DFT results

Co4 Hf1 Si4 Zr1 [Cmmm]; DFT (PBEsol); near-Fermi-level density of states (DOS, window half-width ≈ 0.4 eV): 0.555 states/eV per atom; arithmetic mean of the Voigt and Reuss shear moduli: 117.5 GPa; E<sub>Hill</sub>: 295.6 GPa; highest Γ-point phonon frequency of the simulation cell: 524.2 cm^-1; formation energy referenced to the I4/mmm phases of Co<sub>2</sub>HfSi<sub>2</sub> and Co<sub>2</sub>ZrSi<sub>2</sub>: 0.125 meV/atom; Hill-averaged Poisson ratio: 0.258
Al8 Cu4 Y1 [Immm], neutral V<sub>Cu</sub> defect, 26 atoms per supercell, pure elements as reference; PET-OMAD-S (machine-learned potential); formation enthalpy: 1.02 eV
Zr2NbC2N [P-3m1], Ta substituting for Nb, 1 in 4; PET-OMAD-S (machine-learned potential); substitutional energy: -0.20 eV
GeSi3 [C2/m]; r2SCAN meta-GGA (remark: doubtful: it includes the strain energy of another functional's geometry); heat of formation: 0.02 eV/atom